tetragonal InZn2AgTe4 in I-42m, #121 | r2SCAN+rVV10 | electron effective mass for density of states calculations: 0.098 m_0 | effective density of states in the conduction band at room temperature: 7.7e+17 cm^-3 | energy difference between the first and second conduction bands: 1.19 eV | effective mass of holes: 0.48 m_0 | m*_DOS,h: 1.1 m_0 | effective density of states at the valence band edge at room temperature: 2.8e+19 cm^-3
MnPd7Sb2 in I4/mmm | DFT (r2SCAN) | manganese 3d density of states at the Fermi energy per eV per manganese atom: 0.19 | palladium 4d density of states at the Fermi energy per eV per palladium atom: 0.18 | antimony 5s density of states at the Fermi energy per eV per antimony atom: 0.047 | antimony 5p density of states at the Fermi energy per eV per antimony atom: 0.43